compound & symmetry & method & minimum optical phonon frequency ω$_{min}$ at the Γ point (imaginary modes negative) [cm^-1] \\
\hline
RbScGeCl6 & P312 & DFT (PBEsol) & 23.29 \\
HfZr$_{5}$N$_{5}$ & C2/m & PET-OMat-S (machine-learned potential) & 134.1 \\
K$_{2}$PtSb$_{2}$ & Cmcm & DFT (PBEsol) & -29.61 \\
La5Ga2 & C2/c & DFT (PBEsol) & 17.11 \\